rev-vdW-DF2 on r²SCAN+rVV10 geometries predicts that the reaction Si-O + H2 → Si-H + H-O of one molecule with one Si-O bond in Si22C22O33H66 supercell representing low-k OSG (SiCOH) with one terminal methyl per Si (at one 1.63 Å bond picked for a low product, with the attacked Si bonded to 3 O and 1 C, and the leaving O to 2 Si at an angle of 135° to the bond) (remark: the same calculation in r2SCAN+rVV10 missed its lab check on reaction energies; the glass is a bond-switching model) has a reaction energy (from the free gas and the empty glass, negative if favourable) of 0.71 eV.
HSE06-D3(BJ)//r²SCAN+rVV10 predicts that the etch step COF2(g) → COF (on 1 O and 1 Zn) + F (on 2 Zn) (COF2 breaking its C-F bond) on clean w-ZnO(10-10) (1.34 nm² cell) (remark: not checked against measurements) has a reaction energy (from the separated reactants to the product) of -2.24 eV.
HSE06-D3(BJ)//r²SCAN+rVV10 gives the reaction SiH2CH3* → SiH2* + CH3* (decomposition of an adsorbed fragment; the group's CH3 moves to a surface Si atom that is three or more bonds from its site, and its Si atom bonds to a surface Ge atom that is two bonds from its site) at the two atoms of one dimer (Si-SiH2CH3 and Si-H) on otherwise clean Si0.5Ge0.5(001)(2×1) of an unrelaxed epilayer lattice-locked to silicon, −2.0% biaxial strain (2.36 nm² cell) (remark: not checked against measurements; one random arrangement of the alloy) a reaction energy (to the product, at the best site found) of -0.54 eV.
RPBE//rev-vdW-DF2 gives SiCl2N(CH3)2* → N(CH3)2* + SiCl2* on hex. MoSi2(10-11) (Si-term.) (remark: not checked against measurements) a reaction energy (each species adsorbed separately) of -0.31 eV.